CdBe2Te3 (Cmc21, no. 36), (110) slab | r2SCAN+rVV10 | ionization potential 5.51 eV
SiTe2O8 (P2/c, no. 13) | HSE06 | calculated bandgap energy 3.24 eV
AlBP2 (I-42d) | HSE06 | total magnetic moment per atom 0.00 μ_B/atom
Sr2GeI2 (C2/m, no. 12) | r2SCAN | average volume per atom 38.4 A^3/atom
Hf2IrAl3 (P63/mmc, no. 194) | r2SCAN | total magnetic moment per atom 0.20 μ_B/atom
MgSc2TiN4 (P4/mmm, no. 123) | r2SCAN | average volume per atom 10.6 A^3/atom
WFe7Al12Si10 (R3, no. 146) | r2SCAN | formation energy from the elements 0.00 eV atom⁻¹
Ag2BeSiSe4 (I-42m, no. 121), gap: HSE06, wavelength: 248, period: 100, width: 30, height: 150 | Meep, on r2SCAN with the gap of HSE06 | WGP extinction ratio at 248 nm 32.9 dB | WGP transmittance at 248 nm 37 %
NiRuBe2 (Fm-3m) | r2SCAN | total magnetic moment per atom 0.00 μ_B/atom
LuCu (Cmcm) | r2SCAN+rVV10 | total magnetic moment per atom 0.00 μ_B/atom
Be2TeSe (Pna21, no. 33), (110) slab | r2SCAN+rVV10 | surface energy 0.57 J m⁻²
Hf3Rh2Pd5Ag10 (P4/mmm, no. 123) | r2SCAN | average volume per atom 16.4 A^3/atom